Calculated properties

Crystal & Symmetry & Case & Method & Remark & Result \\
\hline
Er2Zn(SO4)2(TeO3)2 & P-1 & - & r2SCAN & - & 44 component of the elastic stiffness tensor in Voigt notation 41.6 GPa; 55 component of the elastic stiffness tensor in Voigt notation 42.6 GPa; 66 component of the elastic stiffness tensor in Voigt notation 27.9 GPa; 14 component of the elastic stiffness tensor in Voigt notation 5.7 GPa; 15 component of the elastic stiffness tensor in Voigt notation -9.9 GPa; 16 component of the elastic stiffness tensor in Voigt notation 16.8 GPa \\
PuAm$_{4}$O$_{10}$ & I4/mmm & - & r2SCAN & - & abs(m$_{spin}$) on Pu (SOC) 3.35 μB; abs(m$_{spin}$) on Am (SOC) 4.68 μB; abs(m$_{spin}$) on O (SOC) 0.12 μB; total spin moment M$_{spin}$ with spin–orbit coupling (SOC) 23.21 μB per formula unit \\
apatite-type Ba$_{5}$V$_{3}$O$_{12}$F & - & - & r2SCAN & - & E$_{g}$ (r2SCAN, no SOC) 4.45 eV \\
GdPd$_{2}$Si$_{2}$ & I4/mmm & - & r2SCAN & - & volume dependence of the magnetic moment, ∂ln m/∂ln V 0.01; bulk modulus of elasticity 137 GPa \\
Fr2NaMo3F12 & R-3m & - & r2SCAN+U & - & average net Bader charge per Fr atom 0.96 e; average net Bader charge per Na atom 0.91 e; average net Bader charge per Mo atom 2.18 e; average net Bader charge per F atom -0.78 e \\
KTmSiS4 & P21 & - & r2SCAN & - & m$_{e}$*[010] 0.84 mₑ; m$_{e}$* (2° from [100]) 1.0 mₑ; m$_{e}$* (2° from c*) 9.1 mₑ \\
CsRb4CuSb2 & R-3m & - & HSE06 & - & theoretical electronic band gap 1.52 eV \\
indium oxyfluoride & P4$_{1}$2$_{1}$2 & - & r2SCAN & - & average electron effective mass 0.31 mₑ \\
LaEuH$_{5}$ & I4$_{1}$md & - & r2SCAN & - & interband part of Im ε(ω) at a photon energy of 3 eV 0.98; interband part of Im ε(ω) at a photon energy of 5 eV 5.9 \\
LaPdAl$_{2}$ & Cmcm & - & r2SCAN & - & C$_{abs}$/V of a small sphere in water (400–700 nm) 21 μm²/μm³; C$_{abs}$/V of a small sphere in water (700–1350 nm) 5.2 μm²/μm³ \\
C$_{4}$H$_{6}$Ag$_{2}$F$_{6}$O$_{7}$S$_{2}$ & P$\bar{1}$ & - & r2SCAN+rVV10 & - & mean Ag Bader volume 18.2 Å^3; mean H Bader volume 5.6 Å^3; mean C Bader volume 6.1 Å^3; mean O Bader volume 14.9 Å^3; mean S Bader volume 4.9 Å^3; mean F Bader volume 15.1 Å^3 \\
ordered AgGa$_{0.5}$Al$_{1.5}$ & P2$_{1}$/m & - & r2SCAN & - & interband part of Im ε(ω) at a photon energy of 3 eV 15; interband part of Im ε(ω) at a photon energy of 5 eV 2.9 \\
Ti$_{8}$C$_{3}$P$_{2}$N$_{3}$ & P$\bar{3}$m1 & - & r2SCAN & metallic, and in good metals electrons carry most of the heat & bulk/shear modulus ratio 1.43; longitudinal wave speed c$_{L}$ 9.60 km/s; transverse acoustic velocity 5.77 km/s; average speed of sound 6.39 km/s; Debye temp. 854 K; κ$_{min}$ 2.4 W/m-K \\
Sr$_{3}$Ge$_{2}$P$_{4}$ & P2$_{1}$/c & - & r2SCAN+rVV10 & - & bulk/shear modulus ratio 1.45; longitudinal wave speed c$_{L}$ 5.18 km/s; transverse acoustic velocity 3.11 km/s; average speed of sound 3.44 km/s; Debye temp. 349 K; κ$_{min}$ 0.74 W/m-K \\
ScV6Sn4 & R-3m & - & r2SCAN & - & maximum spin moment within an atomic sphere 1.24 μB; mean spin-splitting energy over the uppermost 1 eV of the occupied bands 0.150 eV; average spin splitting within 1 eV above the conduction band minimum 0.13 eV; maximum spin polarisation of the current 44 %; energy difference E$_{non}$-AM − E$_{AM}$ between the most stable non-altermagnetic and altermagnetic orders 0.0 meV per magnetic atom \\
Rb$_{3}$Ag$_{2}$CrCl$_{9}$ & P$\bar{3}$m1 & - & HSE06 & - & theoretical band gap in one spin channel 2.31 eV \\
Na$_{2}$AgInI$_{6}$ & R3 & - & r2SCAN+rVV10 & - & occupied I 5p band center relative to the valence band maximum -1.37 eV \\
PdCu$_{3}$Ga$_{8}$ & Pm$\bar{3}$m & - & r2SCAN & - & bare intraband plasma frequency ħω_p 7.32 eV; lowest plasmon energy 14.57 eV; localised surface plasmon Q factor (−ε$_{1}$/ε$_{2}$) for 633 nm light 0.43; solar absorptance of an opaque sample 22 %; T$_{lum}$ (film thickness 10 nm) 17 %; average interband contribution to Im(ε) in the 800–2500 nm range 51 \\
ZrGeTe$_{3}$ & Pnma & - & r2SCAN+rVV10 & - & cell volume per atom 31.8 Å3/atom \\
Sr2CmO4 & Pbam & - & r2SCAN shifted to the HSE06 gap & - & a-axis refractive index at 589 nm 2.17; refractive index n along [010] at λ = 589 nm 2.62; n (E ∥ c, λ = 589 nm) 2.28 \\
TmNiGe & Pnma & - & r2SCAN & - & interband part of Im ε(ω) at a photon energy of 0.5 eV 39; interband part of Im ε(ω) at a photon energy of 0.75 eV 18; interband part of Im ε(ω) at a photon energy of 1 eV 13; interband part of Im ε(ω) at a photon energy of 1.25 eV 16; interband part of Im ε(ω) at a photon energy of 1.5 eV 17; interband part of Im ε(ω) at a photon energy of 2 eV 16 \\
Pb3VBr2Cl6 & C2/m & - & HSE06 & - & theoretical electronic band gap 2.57 eV \\
ZrIn3 & I4/mmm & - & r2SCAN & - & CIE L* 82; CIELAB a* (+ red, − green) -1; CIELAB b* 0.00; C*$_{ab}$ 1 \\
La5Cu2Sn & I4/mcm & - & r2SCAN & - & total magnetic moment per atom 0.14 μB per atom \\
Hf$_{3}$FeZn & Fmmm & - & r2SCAN & - & E$_{f}$ -0.06 eV per atom \\
CdVCl4 & C2/m & - & r2SCAN+U+rVV10 & - & total magnetic moment per atom 0.00 μB per atom \\
TmNi10Si2 & P4/nmm & - & r2SCAN & - & maximum ρλ over the transport axes 16.4 ×10⁻¹⁶ Ω m²; spin polarisation of the current 24 % \\
ordered W$_{0.875}$Mo$_{0.125}$ & Im$\bar{3}$m & - & r2SCAN & - & interband part of Im ε(ω) at a photon energy of 0.5 eV 18; interband part of Im ε(ω) at a photon energy of 0.75 eV 28; interband part of Im ε(ω) at a photon energy of 1 eV 19; interband part of Im ε(ω) at a photon energy of 1.25 eV 17; interband part of Im ε(ω) at a photon energy of 1.5 eV 19; interband part of Im ε(ω) at a photon energy of 2 eV 26 \\
Sc$_{4}$Ni$_{2}$Cu & R$\bar{3}$m & - & r2SCAN & - & 11 component of the elastic stiffness tensor in Voigt notation 120 GPa; 12 component of the elastic stiffness tensor in Voigt notation 83.5 GPa; 13 component of the elastic stiffness tensor in Voigt notation 68.2 GPa; 33 component of the elastic stiffness tensor in Voigt notation 122 GPa; 44 component of the elastic stiffness tensor in Voigt notation 46.6 GPa; 14 component of the elastic stiffness tensor in Voigt notation 7.8 GPa \\
Fr$_{2}$NaI & P4/mmm & - & r2SCAN+rVV10 & - & iodine 5p occupation number per atom 5.7; DOS-weighted average of E − E$_{F}$ over occupied I 5p states -4.50 eV \\
SrEuSi & Pnma & 151Eu Mössbauer spectrum & r2SCAN & - & isomer shift at Eu nuclei (EuF$_{3}$ standard) -7.3 mm/s; signed quadrupole coupling constant (QCC) of Eu 6.78 mm/s; V$_{zz}$(Eu) 5.39 ×10²¹ V/m²; EFG asymmetry parameter η at the Eu site 0.27 \\
Sr$_{2}$In$_{2}$O$_{5}$ & C2/m & - & r2SCAN & - & 44 component of the elastic stiffness tensor in Voigt notation 58.4 GPa; 55 component of the elastic stiffness tensor in Voigt notation 37.1 GPa; 66 component of the elastic stiffness tensor in Voigt notation 77.5 GPa; 15 component of the elastic stiffness tensor in Voigt notation 16.8 GPa; 25 component of the elastic stiffness tensor in Voigt notation -9.3 GPa; 35 component of the elastic stiffness tensor in Voigt notation -3.3 GPa \\